Relaxed structures from a DFT study of these cases:
- Zr in place of one Ti atom 0.2 Å below the TiN(100) surface
- Zr in place of one Ti atom 2.2 Å below the TiN(100) surface
- Zr in place of one Ti atom 4.2 Å below the TiN(100) surface

They can include metastable forms, forms that only their symmetry keeps from distorting, and reference structures, such as a clean host or a free molecule. Many lattices were held, and may come from another functional. Learned potentials proposed many of the starting structures, and made any amorphous part.

A slab (48 N, 47 Ti and 1 Zr atoms), relaxed in rev-vdW-DF2 with the first 32 atoms held:
96
Lattice="8.4645 0 0 0 8.4645 0 0 0 24.1" pbc="T T F"
N 0 0 5.5
Ti 2.116 0 5.5
N 4.232 0 5.5
Ti 6.348 0 5.5
Ti 0 2.116 5.5
N 2.116 2.116 5.5
Ti 4.232 2.116 5.5
N 6.348 2.116 5.5
N 0 4.232 5.5
Ti 2.116 4.232 5.5
N 4.232 4.232 5.5
Ti 6.348 4.232 5.5
Ti 0 6.348 5.5
N 2.116 6.348 5.5
Ti 4.232 6.348 5.5
N 6.348 6.348 5.5
Ti 0 0 7.616
N 2.116 0 7.616
Ti 4.232 0 7.616
N 6.348 0 7.616
N 0 2.116 7.616
Ti 2.116 2.116 7.616
N 4.232 2.116 7.616
Ti 6.348 2.116 7.616
Ti 0 4.232 7.616
N 2.116 4.232 7.616
Ti 4.232 4.232 7.616
N 6.348 4.232 7.616
N 0 6.348 7.616
Ti 2.116 6.348 7.616
N 4.232 6.348 7.616
Ti 6.348 6.348 7.616
N 0 0 9.736
Ti 2.116 -0.001 9.719
N 4.233 0 9.736
Ti -0.001 2.116 9.719
N 2.116 2.116 9.733
Ti 4.233 2.116 9.719
N 6.348 2.116 9.734
N 0 4.233 9.736
Ti 2.116 4.233 9.719
N 4.233 4.233 9.736
Ti 6.348 4.234 9.724
N 2.116 6.348 9.734
Ti 4.234 6.348 9.724
N 6.348 6.348 9.736
Ti 8.462 6.348 9.724
Ti 6.348 8.462 9.724
N 2.116 0 11.806
N 0 2.116 11.806
N 4.232 2.116 11.806
N 2.116 4.233 11.806
N 6.348 4.234 11.816
N 4.234 6.348 11.816
N 8.463 6.348 11.816
N 6.348 8.463 11.816
Ti 0.001 0.001 11.864
Ti 4.231 0.001 11.864
Ti 2.116 2.116 11.856
Ti 6.348 2.116 11.862
Ti 0.001 4.231 11.864
Ti 4.231 4.231 11.864
Ti 2.116 6.348 11.862
Ti 6.348 6.348 11.865
Ti 6.348 0.004 13.909
Ti 4.241 2.116 13.897
Ti 8.455 2.116 13.897
Ti 2.116 4.242 13.897
Ti 6.348 4.228 13.909
Ti 0.004 6.348 13.909
Ti 4.228 6.348 13.909
Ti 2.116 8.455 13.897
N 0.003 0.003 13.965
N 4.229 0.003 13.965
N 2.116 2.116 13.951
N 6.348 2.116 13.959
N 0.003 4.229 13.965
N 4.229 4.229 13.965
N 2.116 6.348 13.959
N 6.348 6.348 13.991
Ti 0.043 0.042 15.937
Ti 4.189 0.043 15.938
Ti 2.116 2.116 15.92
Ti 6.349 2.116 15.933
Ti 0.043 4.19 15.937
Ti 4.189 4.189 15.938
Ti 2.116 6.348 15.933
N 2.116 0.009 16.104
N 0.009 2.116 16.104
N 4.223 2.116 16.104
N 2.116 4.223 16.104
Zr 6.348 6.348 16.113
N 6.348 0.065 16.151
N 6.348 4.167 16.151
N 0.065 6.348 16.151
N 4.167 6.348 16.151

A slab (48 N, 47 Ti and 1 Zr atoms), relaxed in rev-vdW-DF2 with the first 32 atoms held:
96
Lattice="8.4645 0 0 0 8.4645 0 0 0 24.1" pbc="T T F"
N 0 0 5.5
Ti 2.116 0 5.5
N 4.232 0 5.5
Ti 6.348 0 5.5
Ti 0 2.116 5.5
N 2.116 2.116 5.5
Ti 4.232 2.116 5.5
N 6.348 2.116 5.5
N 0 4.232 5.5
Ti 2.116 4.232 5.5
N 4.232 4.232 5.5
Ti 6.348 4.232 5.5
Ti 0 6.348 5.5
N 2.116 6.348 5.5
Ti 4.232 6.348 5.5
N 6.348 6.348 5.5
Ti 0 0 7.616
N 2.116 0 7.616
Ti 4.232 0 7.616
N 6.348 0 7.616
N 0 2.116 7.616
Ti 2.116 2.116 7.616
N 4.232 2.116 7.616
Ti 6.348 2.116 7.616
Ti 0 4.232 7.616
N 2.116 4.232 7.616
Ti 4.232 4.232 7.616
N 6.348 4.232 7.616
N 0 6.348 7.616
Ti 2.116 6.348 7.616
N 4.232 6.348 7.616
Ti 6.348 6.348 7.616
N 0 0 9.738
Ti 2.115 -0.001 9.723
Ti 6.349 -0.001 9.723
Ti 0 2.116 9.717
N 2.115 2.116 9.734
Ti 4.232 2.116 9.713
N 6.35 2.116 9.734
N 0 4.233 9.738
Ti 2.115 4.233 9.723
N 4.232 4.234 9.734
Ti 6.349 4.233 9.723
Ti 0 6.349 9.721
N 2.116 6.349 9.738
Ti 4.232 6.349 9.717
N 6.349 6.349 9.738
N 4.232 8.463 9.734
N 0 2.117 11.818
N 4.232 2.117 11.758
N 2.114 4.235 11.819
N 6.351 4.235 11.819
N 0 6.349 11.817
N 4.232 6.349 11.818
N 2.114 8.463 11.818
N 6.351 8.463 11.818
Ti 0 -0.001 11.866
Ti 2.093 2.117 11.852
Ti 6.372 2.117 11.852
Ti 0 4.234 11.866
Ti 4.232 4.256 11.852
Ti 2.115 6.349 11.866
Ti 6.35 6.349 11.866
Ti 4.232 8.442 11.852
Ti 0 2.117 13.926
Zr 4.233 2.118 13.943
Ti 2.103 4.247 13.922
Ti 6.362 4.246 13.922
Ti 0 6.349 13.915
Ti 4.232 6.349 13.926
Ti 2.103 8.452 13.922
Ti 6.362 8.452 13.922
N 2.055 2.117 13.987
N 6.41 2.117 13.987
N 0 4.238 13.976
N 4.232 4.294 13.987
N 2.112 6.349 13.976
N 6.353 6.349 13.976
N 4.233 8.405 13.987
N 0 8.461 13.976
Ti 2.092 2.117 15.983
Ti 6.373 2.117 15.983
Ti 0 4.243 15.954
Ti 4.233 4.258 15.983
Ti 2.107 6.349 15.954
Ti 6.358 6.349 15.954
Ti 4.233 8.441 15.983
Ti 0 8.456 15.954
N 0 2.117 16.14
N 2.11 4.239 16.132
N 6.355 4.239 16.132
N 0 6.349 16.119
N 4.232 6.349 16.14
N 2.11 8.459 16.132
N 6.355 8.459 16.132
N 4.233 2.117 16.217

A slab (48 N, 47 Ti and 1 Zr atoms), relaxed in rev-vdW-DF2 with the first 32 atoms held:
96
Lattice="8.4645 0 0 0 8.4645 0 0 0 24.1" pbc="T T F"
N 0 0 5.5
Ti 2.116 0 5.5
N 4.232 0 5.5
Ti 6.348 0 5.5
Ti 0 2.116 5.5
N 2.116 2.116 5.5
Ti 4.232 2.116 5.5
N 6.348 2.116 5.5
N 0 4.232 5.5
Ti 2.116 4.232 5.5
N 4.232 4.232 5.5
Ti 6.348 4.232 5.5
Ti 0 6.348 5.5
N 2.116 6.348 5.5
Ti 4.232 6.348 5.5
N 6.348 6.348 5.5
Ti 0 0 7.616
N 2.116 0 7.616
Ti 4.232 0 7.616
N 6.348 0 7.616
N 0 2.116 7.616
Ti 2.116 2.116 7.616
N 4.232 2.116 7.616
Ti 6.348 2.116 7.616
Ti 0 4.232 7.616
N 2.116 4.232 7.616
Ti 4.232 4.232 7.616
N 6.348 4.232 7.616
N 0 6.348 7.616
Ti 2.116 6.348 7.616
N 4.232 6.348 7.616
Ti 6.348 6.348 7.616
Ti 2.116 0.029 9.706
N 4.234 0.002 9.743
Ti 6.348 0.002 9.725
N 8.463 0.002 9.743
N 2.116 2.116 9.742
Ti 4.234 2.116 9.725
N 6.348 2.116 9.744
Ti 8.463 2.116 9.724
Ti 2.116 4.204 9.706
N 4.234 4.231 9.743
Ti 6.348 4.231 9.725
N 8.463 4.23 9.743
N 2.116 6.349 9.683
Ti 4.261 6.349 9.706
N 6.348 6.349 9.742
Ti 8.436 6.349 9.706
N 6.348 0.003 11.828
N 2.116 0.06 11.828
N 4.235 2.117 11.828
N 8.462 2.116 11.828
N 2.116 4.173 11.828
N 6.348 4.23 11.828
N 4.292 6.349 11.828
N 8.405 6.349 11.828
Ti 4.254 0.022 11.883
Ti 8.443 0.022 11.883
Ti 2.116 2.117 11.886
Ti 6.348 2.116 11.88
Ti 4.254 4.211 11.884
Ti 8.443 4.211 11.883
Zr 2.116 6.349 11.871
Ti 6.348 6.349 11.886
Ti 0.007 2.116 13.935
Ti 4.225 2.116 13.935
Ti 6.348 4.239 13.935
Ti 6.348 8.458 13.935
Ti 2.116 0.022 13.959
N 4.235 0.003 13.995
N 8.462 0.003 13.995
N 2.116 2.116 13.99
N 6.348 2.116 13.988
Ti 2.116 4.211 13.959
N 4.235 4.23 13.995
N 8.462 4.23 13.995
Ti 4.254 6.349 13.959
N 6.348 6.349 13.99
Ti 8.443 6.349 13.959
N 2.116 6.349 14.067
Ti 4.235 0.003 15.971
Ti 8.462 0.003 15.971
Ti 2.116 2.116 15.971
Ti 6.348 2.117 15.961
Ti 4.235 4.23 15.971
Ti 8.462 4.23 15.97
Ti 2.116 6.349 16.009
Ti 6.348 6.349 15.971
N 6.348 0.004 16.135
N 4.236 2.116 16.135
N 8.461 2.116 16.135
N 6.348 4.229 16.135
N 2.116 0.004 16.153
N 2.116 4.228 16.153
N 4.236 6.349 16.153
N 8.46 6.349 16.153
